Simulation summary

| compound | symmetry | case | theory | remark | b(⁹¹Zr) (axial hf coupling, A∥ = a + 2b) [MHz] |
|---|---|---|---|---|---|
| 2H-AlN | - | (Zr_Al + Zr_Al) complex, charge -1, spin 1/2, about Cs symmetry, nucleus: Zr with 5 N at 2.10 to 2.79 Å, part of the defect, 2.79 Å from the atom with the most spin | HSE06 | hardly checked against measurements for such a metal; the orbital term is left out, and may be large; the isotropic part lacks core polarization | -14.2 |
| monoclinic ZrO2 | - | (Al_Zr + V_O) complex, charge +2, spin 1/2, on the O site with 3 Zr at a mean 2.09 Å, about C1 symmetry, nucleus: Zr with 7 O at 2.04 to 2.30 Å, 4.35 Å from the atom with the most spin | r²SCAN on HSE06 geometries | the isotropic part lacks core polarization; in a test radical the isotropic part was over 25% off the all-electron value | -2.13 |
| HfZrO4 | Pc | Pt_Hf, polar orthorhombic phase, Hf and Zr in alternate (001) planes, charge -3, spin 1/2, about C1 symmetry, nucleus: Zr with 7 O at 2.02 to 2.33 Å and 1 Pt at 2.77 Å, 2.77 Å from the atom with the most spin | r²SCAN on HSE06 geometries | hardly checked against measurements for such a metal; this charge is never the stable one; the isotropic part lacks core polarization; in a test radical the isotropic part was over 25% off the all-electron value | -0.86 |
| low quartz (SiO2) | - | (As_Si + Zr_Si) complex, charge 0, spin 1/2, about C1 symmetry, nucleus: Zr with 5 O at 1.92 to 2.84 Å, part of the defect, 3.25 Å from the atom with the most spin | HSE06 | this charge is never the stable one; the isotropic part lacks core polarization | -0.21 |
| ZrSiO4 | I41/amd | vacancy of O next to a vacancy of O, charge +1, spin 1/2, about C2v symmetry, nucleus: Zr with 6 O at 2.11 to 2.23 Å, 2.95 Å from the atom with the most spin | PBEsol on HSE06 geometries | hardly checked against measurements for such a metal; the orbital term is left out, and may be large; the isotropic part lacks core polarization | -4.36 |
| baddeleyite-type HfO2 | - | (Lu_Hf + Zr_Hf) complex, charge 0, spin 1/2, about C1 symmetry, nucleus: Zr with 7 O at 2.01 to 2.27 Å, part of the defect, 3.8 Å from the atom with the most spin | r²SCAN on HSE06 geometries | the isotropic part lacks core polarization; in a test radical the isotropic part was over 25% off the all-electron value | -0.05 |
| alpha-Al2O3 | R-3c | (F_O + Zr_Al) complex, charge -1, spin 1/2, about C1 symmetry, nucleus: Zr with 5 O at 2.06 to 2.37 Å and 1 F at 2.11 Å, part of the defect and with the most spin | PBEsol on HSE06 geometries | hardly checked against measurements for such a metal; the orbital term is left out, and may be large; the isotropic part lacks core polarization | 22.4 |